Computed values

Task: estimate the DFT-r2SCAN result for La<sub>4</sub>NiAl<sub>12</sub> in Im-3m, cubic.
Answer: La 5d contribution to N(E<sub>F</sub>) in states per eV per La atom 0.38, La 4f contribution to N(E<sub>F</sub>) in states per eV per La atom 0.076, Ni 3d contribution to N(E<sub>F</sub>) in states per eV per Ni atom 0.21 and Al 3p contribution to N(E<sub>F</sub>) in states per eV per Al atom 0.16